r²SCAN+rVV10 gives LiBa2Cu in P63/mmc a calculated density of 3.69 g/cm³, a ΔE vs. competing phases of 71 meV per atom, an atomisation energy per atom of 2.48 eV per atom and a D(EF) of 0.48 per eV per atom.
r2SCAN predicts that Sc2C in R-3m has a calculated density of 3.18 g/cm³, a ΔE vs. competing phases of -64 meV per atom, an atomisation energy per atom of 5.80 eV per atom and a D(EF) of 0.54 per eV per atom.
r2SCAN predicts that CaAuGe in Pnma has a calculated density of 8.16 g/cm³, a ΔE vs. competing phases of -46 meV per atom, an atomisation energy per atom of 3.92 eV per atom and a D(EF) of 0.24 per eV per atom.
r2SCAN gives Sr6Si2O in P21/c a calculated density of 3.50 g/cm³, a ΔE vs. competing phases of 72 meV per atom and an atomisation energy per atom of 3.46 eV per atom.